{"compound": "Li₂AgZn", "space_group": "P4/mmm, tetragonal", "system": "under an applied pressure of 6 GPa", "method": "HISS", "calculated electronic band gap [eV]": 0.00}
{"compound": "Hf₄PtPd", "space_group": "P4/mmm, tetragonal", "method": "TM", "calculated electronic band gap [eV]": 0.00}